W(110) (clean surface), reaction SiH2I2 → SiH2I* + I* at a full inhibitor layer of aniline (bound by aniline → C6H6N* + ½ H2; 2.0 per nm²), less one molecule per cell,, in-plane cell area 1.48 nm², pressure of the gas 10 Pa / transition-state theory on r2SCAN+rVV10 (remark: not checked against measurements; an upper limit; other bonds change too; with estimated vibrations) / log10 of the net turnover frequency in s⁻¹ at 250 °C, neglecting competing reactions: 4.1 / log10 of the net turnover frequency in s⁻¹ at 400 °C, neglecting competing reactions: 4.1 / log10 of the net turnover frequency in s⁻¹ at 550 °C, neglecting competing reactions: 4.0